Computed values

Crystal & System & Functional & Remark & Result \\
\hline
ferroelectric orthorhombic hafnium(IV) oxide & silicon–scandium defect pair (Si_{Hf}–Sc_{Hf}), charge 0, spin 1/2, about C1 symmetry, nucleus: Si with 6 O at 1.77 to 1.87 Å, part of the defect, 1.77 Å from the atom with the most spin & DD-PBE0 on HSE06 geometries & a lower, rearranged state exists; the electron may be partly the host's own & spin-up minus spin-down electron count in the atom's Voronoi cell -0.013 electrons \\
4H-carborundum & silicon–carbon defect pair (Si_{C}–C_{Si}), 4H polytype, charge +1, spin 1/2, on the hexagonal site of C and the quasi-cubic site of Si, about Cs symmetry, nucleus: Si with 4 C at 1.88 to 1.90 Å, 4.84 Å from the atom with the most spin, mean of 2 alike & DFT-HSE06 & - & spin-up minus spin-down electron count in the atom's Voronoi cell 0.017 electrons; s contribution to the site's PAW-sphere spin magnetisation -0.001 electrons; PAW-sphere p spin population of the atom 0.010 electrons; d-projected spin magnetization within the atom's PAW sphere 0.006 electrons \\